- cubic SrMgYTaO6 (F-43m, cubic): PBEsol (remark: doubtful: two programs disagree under PBEsol) electron effective mass m* 0.99 m₀
- monoclinic C13H11Br2N2Sb (Cm, monoclinic): HSE06 (remark: doubtful) electron effective mass m* 3.20 m₀
- Ba2Lu2O5 (Ima2): PBEsol electron effective mass m* 0.47 m₀
- rhombohedral Y6WS12 (R-3, rhombohedral), under biaxial strain of -2.4% in the (0001) plane, other dimensions fixed: HSE06 electron effective mass m* 0.70 m₀
- monoclinic La2Sc3GaN6 (Pm, monoclinic): PBEsol (remark: doubtful: the gap is so narrow that the bands may be inverted) electron effective mass m* 0.24 m₀
- RbHg2GaTe4 (I222), on the lattice of RbHg2InTe4: PBEsol electron effective mass m* 0.20 m₀
- trigonal HgB2C8N8 (P-3m1, trigonal), at 1.5 GPa: r2SCAN+D3(BJ) electron effective mass m* 1.14 m₀
- cubic MgZrIrAl (F-43m, cubic): HSE06 electron effective mass m* 1.14 m₀
- trigonal PbMn2Cl6 (P-31m, trigonal), +1% uniaxial strain parallel to [0001]: PBEsol electron effective mass m* 1.19 m₀
- Ga2AlP3 (Cm), at 2 GPa: PBEsol+D3 (remark: doubtful) electron effective mass m* 0.28 m₀
- rhombohedral Cd6S5Se (R3m, rhombohedral), at 0.5 GPa: r²SCAN electron effective mass m* 0.14 m₀
- rhombohedral ScSiSe3 (R-3, rhombohedral): r2SCAN+D3(BJ) electron effective mass m* 0.89 m₀
- monoclinic BaCdGeS4 (P2_1/m, monoclinic): mBJ electron effective mass m* 0.74 m₀
- rhombohedral Sr4P2ClI (R-3m, rhombohedral): r²SCAN electron effective mass m* 0.46 m₀
- orthorhombic Ca4BiTe2Br (Cccm, orthorhombic): PBEsol (remark: doubtful: the gap is so narrow that the bands may be inverted) electron effective mass m* 0.25 m₀
- tetragonal ordered Ba0.5Sr0.5Cl2 (P4/mmm, tetragonal), under biaxial strain of +2.4% in the (110) plane, other dimensions fixed: LDA electron effective mass m* 0.37 m₀
- LaKSeTe (R3m): WC electron effective mass m* 0.63 m₀
- ScAl4N5 (Immm), -2.4% biaxial strain in the (001) plane: r²SCAN electron effective mass m* 0.51 m₀
- Sr2MoCdO6 (Fm-3m): r2SCAN+D3(BJ) electron effective mass m* 2.11 m₀
- tetragonal CS2 (P4_2/mnm, tetragonal): mBEEF electron effective mass m* 1.79 m₀
- trigonal Mg4S2SeTe (P3m1, trigonal): PBEsol electron effective mass m* 0.24 m₀
- rhombohedral SrB2S4 (R-3, rhombohedral), +2% isotropic strain within the (0001) plane: PBEsol (remark: doubtful) electron effective mass m* 1.26 m₀
- rhombohedral InGaSeTe (R3m, rhombohedral): HSE06+D3(BJ) electron effective mass m* 0.11 m₀
- monoclinic CH4N2S (P2_1/c, monoclinic): HISS electron effective mass m* 1.08 m₀